First-principles data

Within MACE-MPA-0 (machine-learned potential), CoNi2Si4Ge2 [Imm2] is found to have a V/N of 14.1 Å³ per atom. MnFe2Co [#99] was studied in MEAM (force field), where its C44 equals 112.4 GPa, its isotropic Poisson ratio (VRH) equals 0.338, its aggregate compressional wave velocity VP equals 5.724 km/s, its polycrystalline shear wave velocity equals 2.830 km/s and its Debye temperature derived from elastic moduli equals 417.3 K. Within PBEsol, a (11-20)-oriented TiTaC2 surface [#166] (7.7 Å thick film) is found to have a ⟨dNN⟩ of 2.114 Å, a geometric slab thickness excluding atomic radii of 6.178 Å and a closest atom–atom distance of 2.039 Å. a (010)-oriented Mg4Se3Te surface [#8] (8.6 Å thick film) was studied in PBEsol, where its surface energy σ equals 0.44 J/m². Within PBEsol, a neutral Cl vacancy (12-fold site) in orthorhombic BaCl2 [Pnma] (24-atom cell, Cl-rich) is found to have an E_form of 4.29 eV. Within PBEsol, the (010) surface of WIrO4 [Cmmm] (6.7 Å film) is found to have a surface energy σ of 1.21 J/m². Within r²SCAN+rVV10, L10 AgAu is found to have a ρ × λ parallel to the c axis of 10.11 10⁻¹⁶ Ω m². Sr3HfTi2O9 [#164] was studied in HSEsol, where its calculated bandgap equals 3.62 eV.